| compound | symmetry | theory | remark | static relative permittivity |
|---|---|---|---|---|
| LiTa3O8 | P21/c | GGA-PBEsol | - | 28.6 |
| Lu8O8H3F5 | #160 | GGA-PBEsol | - | 14.1 |
| Cs3K2LiBi2 | #166 | GGA-PBEsol | doubtful | 15.8 |
| NaMg2AlSe4 | #121 | GGA-PBEsol | - | 7.4 |
| In2Al3P3S3 | #25 | GGA-PBEsol | - | 13.2 |
| HfSn3S8 | #166 | GGA-PBEsol | doubtful | 22.4 |
| Ca2ZrSnS6 | #14 | GGA-PBEsol | doubtful | 36.3 |
| ZnCdSn2O6 | R3 | GGA-PBEsol | doubtful | 15.9 |